{"formula": "single adatom of Co on Ta(110) with one quarter of its top-layer sites taken by Ag", "xc": "r²SCAN+rVV10", "remark": "functionals disagree on its spin; the added element's arrangement is assumed", "nearest-neighbor Ta distance at the saddle point of the minimum-barrier hop [Å]": 2.40, "adatom z coordinate at the saddle point of the easiest hop, with the clean surface's topmost atom at z = 0 [Å]": 1.84, "q_Bader at the saddle point of the easiest hop [e]": -0.17, "absolute value of the Hirshfeld-projected spin moment on the adatom, easiest-hop TS [μB]": 2.01}
{"formula": "a single Hf adatom on bare θ-TaN(0001), ending in Ta", "xc": "rev-vdW-DF2", "nearest-neighbor Ta distance at the saddle point of the minimum-barrier hop [Å]": 2.74, "adatom z coordinate at the saddle point of the easiest hop, with the clean surface's topmost atom at z = 0 [Å]": 2.21, "q_Bader at the saddle point of the easiest hop [e]": 0.36, "absolute value of the Hirshfeld-projected spin moment on the adatom, easiest-hop TS [μB]": 0.71}